| formula | case | theory | remark | result |
|---|---|---|---|---|
| gaseous AsMe2(OtBu) | name: (tert-butoxy)dimethylarsine | binary-encounter-Bethe (BEB) theory on G0W0 levels//ωB97X-D3(BJ) | not checked against measurements | total electron impact ionisation cross-section at 70 eV 24.2 Å²; total electron impact ionisation cross-section at 100 eV 23.4 Å²; total electron impact ionisation cross-section at 200 eV 18.3 Å²; total electron impact ionisation cross-section at 500 eV 10.7 Å²; total electron impact ionisation cross-section at 1000 eV 6.43 Å² |
| an extra Ir atom in amorphous Na2Si2O5 | charge +1, Fermi level at mid-gap, mean over cells' lowest sites | r2SCAN+rVV10 on r2SCAN geometries | not checked against measurements; a learned potential made the glass | insertion energy relative to bulk Ir 3.49 eV; solution energy (atomic Ir reference) -4.08 eV |
| oxygen-vacancy–nitrogen complex near the interface of an amorphous SiO₂ film on amorphous InGaZnO₄ | at a depth of 2.2 Å in amorphous InGaZnO₄ from interface 2 | hybrid DFT (HSE06) | one site in one model | total spin magnetisation in charge state +1 0.00 μ_B; d(N–O), shortest bond of the N atom, q = +1 1.470 Å; IAO charge of the N atom, charge state +1 -0.86 e |
| otherwise bare GaAs(110) | reaction AsH3(g) + Cl* → AsH2* + HCl(g) (exchange with a surface group; the molecule's H atom bonds to the surface group's Cl atom, and the rest of the molecule stays on the surface) at a surface Ga atom, co-adsorbed H on an adjacent As, slab supercell with 1.35 nm² surface area per side | ωB97M-V//r2SCAN+rVV10 | not checked against measurements | adsorption energy before reaction, E(adsorbed) − E(separated) -0.90 eV; energy of the separated products relative to the separated reactants 0.91 eV; reaction energy excluding product desorption (separated reactants to adsorbed products) 0.59 eV; desorption energy of the volatile product 0.32 eV |
| amorphous ternary oxide containing indium and gallium in a mole ratio of 1 to 2 | In atom (bonded to 5 O and 1 H; to 5 O without the defect; 2.05 Å from the defect) at an O vacancy holding one H (charge +1; as H on metal; the missing O was bonded to 1 In and 2 Ga; nearest metals Ga at 1.8 Å, Ga at 1.9 Å, In at 2.1 Å, Ga at 3.0 Å and Ga at 3.3 Å) | HSE06 on r2SCAN geometries | such values missed their lab check, which had only other elements; a learned potential made the glass | quadrupole coupling constant C_Q of ¹¹⁵In 290 MHz |
| wurtzite AlN co-doped with Zn (16.7% of cation sites) and Zr (16.7% of cation sites) | (0001) thin film, in-plane biaxial strain -2%, one Al₃₂Zn₈Zr₈N₄₈ quasirandom supercell, homogeneous ferroelectric switching along the path through the planar h-BN-like configuration | DFT (PBEsol) | not checked against measurements | energy barrier to polarisation reversal, ΔEb 408.4 meV per formula unit; ΔE between final and initial polarization states, E_final − E_initial, with dopants kept on their original sites -7.6 meV per formula unit; Ps = ΔP/2 along the c axis 129.6 μC/cm2 |
| amorphous In-Zn oxide (In:Zn = 2:1) | O atom (bonded to 2 In and 2 Zn at 2.00 to 2.13 Å), defect-free, quenched sample 8 | HSE06 on r2SCAN geometries | such values missed their lab check; a learned potential made the glass | ¹⁷O quadrupolar coupling constant C_Q -2.87 MHz |
| exchange reaction RuCl₄(g) + Al(C₂H₅)₃(g) → Ru(C₂H₅)Cl₃(g) + Al(C₂H₅)₂Cl(g) | - | ωB97X-D3(BJ) | - | distance between the newly bonded Al and Cl atoms in the second product 2.11 Å; BO_Mayer(Al–Cl) of the new bond in product 2 1.14; Hirshfeld atomic charge of Al in the second reaction product 0.56 e |
| gaseous InCp3⁻ | doublet, rearranged, anion of: tris(cyclopentadienyl)indium | ωB97X-D3(BJ) | - | In partial atomic charge (Hirshfeld) 0.46 e; Hirshfeld spin density on In 0.52 |
| reaction C2* → 2 C* on Al/Co-terminated CoAl(110) precovered with 14.3 Al per nm² | 0.91 nm² surface supercell | rev-vdW-DF2 | this method missed its lab check on clean surfaces' barriers; the barrier may be too high, as the path starts above the reactants' lowest state; the surface itself rearranges | transition-state destabilization relative to the clean surface, both energies referenced to the gas (positive = less stable) 0.17 eV |
| interstitial N at the (112)[1-10] symmetric tilt grain boundary in θ-CuAl₂ | solute coverage of one atom per 0.83 nm² | RPBE | not checked against measurements; it's nearly two separate defects in one place; on the faces it's nearly two separate defects; the fracture surfaces are metastable; may depend strongly on the coverage | solute-induced change in the work of separation per solute atom in the Rice-Wang model, solute staying where cleavage leaves it (negative = embrittling) 0.46 eV |
| amorphous ternary oxide containing gallium and zinc in a mole ratio of 5 to 1 | O atom (bonded to 3 Ga; 3.46 Å from the defect) at an O vacancy holding two H (charge +2; as one H on metal and a hydroxyl; the missing O was bonded to 2 Ga and 1 Zn; nearest metals Ga at 1.8 Å, Ga at 2.1 Å, Zn at 2.5 Å, Ga at 2.9 Å and Ga at 3.1 Å) | HSE06 on r2SCAN geometries | such values missed their lab check; a learned potential made the glass | ¹⁷O quadrupolar coupling constant C_Q 5.43 MHz |